Calculated properties

hexagonal VRuP [P-62m] by DFT (r2SCAN) -> mean net atomic charge of V from Bader analysis 1.22 e, mean net atomic charge of Ru from Bader analysis -0.35 e, mean net atomic charge of P from Bader analysis -0.87 e
Sc2O2(SeO3) [P21/c] by DFT (r2SCAN) -> mean net atomic charge of Sc from Bader analysis 2.12 e, mean net atomic charge of Se from Bader analysis 2.13 e, mean net atomic charge of O from Bader analysis -1.27 e